{"formula": "AcPdP", "sg": "P-6m2", "xc": "DFT-r2SCAN", "formation energy from the elements [eV per atom]": -1.37}